DFT results

## (100) silicon with a 2×1 dimer reconstruction and every dimer atom singly Br-terminated, etch step (*Si)2(*SiBr)SiBr + H2O(g) → (*Si)2(*SiBr)Si(OH) + HBr(g) (H2O replacing Br), simulation box with 1.18 nm² in-plane area
r²SCAN+rVV10 results
remark: the saddle covers only a later part of the step; the saddle may be that of another motion
Si-O distance at the transition state (a bond that the reaction forms): 1.67 Å
Br-H distance at the transition state (a bond that the reaction forms): 1.47 Å
oxygen–hydrogen separation in the transition state for the bond that breaks: 1.58 Å
silicon–bromine separation in the transition state for the bond that breaks: 3.91 Å

## first intermediate in the aqueous cleavage of the Si-Si bond of SiF-Si at a corner of a ten-atom cage cut from silicon and capped with H, as on a (111) face (a cluster model of silicon) by HF2⁻ with NH4⁺, 3 further explicit waters, etchant at 1 mol/L, its parts already together, associative path; at this point: adduct
ωB97M-V/SMD//B3LYP-D4 results
Wiberg bond index of the Si–Si bond to the leaving group: 0.80
intrinsic atomic orbital partial charge on the central silicon atom: 0.78 e
partial charge on the leaving silicon from intrinsic atomic orbital analysis: 0.06 e

## 4H-carborundum, nearest-neighbor Ti_Si–O_i pair, 4H polytype, charge +1, spin 1/2, on the quasi-cubic site of Si, about Cs symmetry, nucleus: C with 3 Si at 1.86 to 1.89 Å and 1 Ti at 2.01 Å, 3.03 Å from the atom with the most spin
r²SCAN on HSE06 geometries results
integrated spin magnetization in the atom's Voronoi volume: 0.031 electrons

## amorphous 3:1:1 indium-gallium-zinc oxide, Ga atom (bonded to 5 O at 1.82 to 2.14 Å), quenched sample no. 7, free of defects
LAK on r²SCAN geometries results
remark: such values missed their lab check; a learned potential made the glass
C_Q (e²qQ/h) of ⁷¹Ga: -28.9 MHz

## HCOO on Ir(211) in the presence of preadsorbed acac (1.6 ligands/nm²), 1.82 nm² cell, acac: acetylacetonate
r²SCAN+rVV10//rev-vdW-DF2 results
remark: the same calculation in rev-vdW-DF2 missed its lab check on clean surfaces; the layer rearranges into a lower form than its reference; the search may have missed a lower arrangement of the layer; the clean surface's cell may differ in width
adsorption energy relative to that on the clean surface (positive = destabilized): 0.04 eV

## monoclinic zirconium oxide, nearest-neighbor F_O–Sr_Zr pair, charge state -1, at the O site coordinated by 3 Zr at 2.05–2.16 Å
DFT-r2SCAN results
remark: such values missed their lab check, which had only other elements
Zr 3d XPS binding energy shift from the pristine host (initial-state approximation, one atom 2.8 Å away from the defect center): 0.01 eV
Zr 3d XPS binding energy shift from the pristine host (initial-state approximation, one atom 3.1 Å away from the defect center): 0.06 eV
Zr 3d XPS binding energy shift from the pristine host (initial-state approximation, one atom 4.1 Å away from the defect center): -0.37 eV

## H-terminated AlN(0001), reaction GaCl(g) + H* → GaHCl* (insertion in a surface bond) at a surface Al atom, 3/4 ML H, 1.00 nm² supercell
ωB97M-V//r²SCAN+rVV10 results
remark: not checked against measurements; a lower path may exist; other bonds change too
activation energy relative to the initial point of the path: 2.84 eV
ΔE‡ measured from the infinitely separated reactants: 0.30 eV
activation energy for the back reaction: 2.57 eV

## AlH3(N(CH3)3) adsorbed on Al-terminated Al3Ta(110) precovered with 5.7 I per nm², 1.4 nm² cell
optB88-vdW//rev-vdW-DF2 results
remark: the same calculation in rev-vdW-DF2 missed its lab check on clean surfaces; the layer rearranges into a higher form than its reference, and a lower one may exist; an adsorbed state may be short-lived; it binds differently on the clean surface
adsorption energy relative to that on the clean surface (positive = destabilized): -0.17 eV

## 2×2 In adatom structure of clean InN(000-1), reaction NH3(g) → NH2* + H* (dissociative adsorption; NH2 goes to the In adatom and H to the N rest atom) at an adatom and the nearest rest atom (bare In and bare N), slab model with a 1.30 nm² lateral cell
r²SCAN+rVV10 results
d(N–In) at the TS (bond formed): 2.27 Å
d(H–N) at the TS (bond formed): 1.41 Å
R(N-H) in the transition-state geometry, bond broken: 1.26 Å
lower bound on the imaginary frequency of the transition state: 1151 cm^-1

## an O vacancy with added H near the interface of amorphous Al2O3 on ZnO(11-20), 0.5 Å into the ZnO from interface 1
HISS results
remark: one site in one model; the passivant doesn't stay bonded at the defect; its depth differs with its charge; the same calculation in HSE06 missed its lab check
energy of the +3/+1 transition level relative to the valence-band edge of ZnO: 2.42 eV

## ruthenium metal (Ru) (space group P63/mmc), P atom adsorption on the (0001) surface, B ledge (close-packed, triangular-microfacet riser) in an alternating A/B step train on the (01-19) vicinal plane, not reconstructed, 10.5 Å mean terrace width, one P for each 8.1 Å of ledge
DFT-PBEsol results
remark: the same calculation in r2SCAN+rVV10 missed its lab check
terrace-to-step segregation energy (lowest-energy site on each, positive for enrichment at steps): 0.48 eV
change in step energy per unit length on moving P from the terrace to the step: -60 meV/Å
log10 of the step-to-terrace site occupancy ratio (most stable site of each, dilute Boltzmann estimate at 25 °C): 8.2
log10 of the step-to-terrace site occupancy ratio (most stable site of each, dilute Boltzmann estimate at 200 °C): 5.2
log10 of the step-to-terrace site occupancy ratio (most stable site of each, dilute Boltzmann estimate at 400 °C): 3.6

## CH3 adsorbed on the I-precovered Al-terminated θ-CuAl2(001) surface (6.8 I atoms/nm²), slab area 1.46 × 10⁻¹⁴ cm² per cell
optB88-vdW//rev-vdW-DF2 results
remark: the same calculation in rev-vdW-DF2 missed its lab check on clean surfaces; the surface itself rearranges
adsorption energy E_ads (negative = bound): -1.52 eV
adsorption energy relative to that on the clean surface (positive = destabilized): 0.78 eV